DFT results

The (001) surface of Ir8Al (space group I4/mmm) (7.7 Å film) was studied in LDA (remark: doubtful: it includes the strain energy of another functional's geometry), where its surface energy equals 3.68 J/m2.
Within vdW-DF2, a (10$\bar{1}$0)-oriented surface of hexagonal Ir1 Ni2 Zn3 Zr3 (space group P$\bar{6}$2m) (18.3 Å film) is found to have a density of states within about 0.2 eV of the Fermi level of 0.830 states/eV per atom.
A (010)-oriented surface of triclinic In1 Sb2 Se1 (space group P$\bar{1}$) (14.0 Å film) was studied in BLYP, where its calculated band gap equals 0.83 eV.
La2Sb4O8BrCl (space group I4/mmm) was studied in HSE06, where its energy of formation equals -2.00 eV/atom.
Within GW (G0W0@r2SCAN), a neutral Ta$_{\mathrm{i}}$ center in rhombohedral F6 Ta1 Tl1 (space group R$\bar{3}$m) (24-atom cell) is found to have a calculated widest gap near the Fermi level of 2.796 eV and a calculated gap between filled and empty levels of 2.427 eV.
Within HSE06, an Al$_{\mathrm{Sn}}$ center (site 5 of 5) in monoclinic Rh3 Sn5 Y2 (space group P2$_{1}$) (1 in 20) is found to have a substitution energy of 0.17 eV.
The (001) surface of AgCu4 (space group C2/m) (8.2 Å film) was studied in PBEsol (remark: doubtful), where its density of states within about 0.2 eV of the Fermi level equals 0.362 states/eV per atom.
Within PBEsol, hexagonal Ca1 In1 Pt2 (space group P6$_{3}$/mmc) is found to have an energy of formation of -0.70 eV/atom.
The (110) surface of Sr2SnO4 (space group Cmce) (13.0 Å film) was studied in HISS, where its electron affinity equals 2.05 eV.
A neutral O vacancy in SrHOI (space group C2/m) (32-atom cell) was studied in N12, where its calculated widest gap near the Fermi level equals 3.973 eV and its calculated gap between filled and empty levels equals 3.973 eV.
Within HISS, a (11$\bar{2}$0)-oriented surface of rhombohedral nickel trifluoride (space group R$\bar{3}$) (7.2 Å film) is found to have an ionization energy of 11.29 eV.
Mg10Ag12CdPb (space group C2/m) was studied in HSE12s, where its calculated band gap equals 0.00 eV.
A neutral N$_{\mathrm{i}}$ center in tetragonal Ge2 Hf2 Ti1 (space group P4/mbm) (30-atom cell) was studied in PBEsol, where its density of states within about 0.4 eV of the Fermi level equals 0.616 states/eV per atom.
Within vdW-DF-cx, a (010)-oriented slab of Al2 Ga1 Hf3 Ni1 Pd2 (about 12 Å thick ({10-10} on the underlying hexagonal axes), with Au for the outermost Pd) is found to have a work function of 4.32 eV.
Within r2SCAN, a Ta$_{\mathrm{Cr}}$ center in cubic Cr3 Ir1 (space group Pm$\bar{3}$n) (1 in 24) is found to have a density of states within about 0.4 eV of the Fermi level of 1.297 states/eV per atom.
Within PBEsol, a Nb$_{\mathrm{Ti}}$ center in hexagonal Ge1 N1 Ti2 (space group P6$_{3}$/mmc) (1 in 16) is found to have a density of states within about 0.4 eV of the Fermi level of 0.535 states/eV per atom.